- O vacancy with added H near the interface of orthorhombic Hf0.5Zr0.5O2(100) on amorphous SiO2, 0.3 Å into the orthorhombic Hf0.5Zr0.5O2 from interface 1: TASK (remark: one site in one model; shallow levels aren't counted; the passivant doesn't stay bonded at the defect; includes a wider rearrangement of the stack; its depth differs with its charge) stable charge with the Fermi level at the VBM of orthorhombic Hf0.5Zr0.5O2 3 e, stable charge with the Fermi level at the CBM of orthorhombic Hf0.5Zr0.5O2 -1 e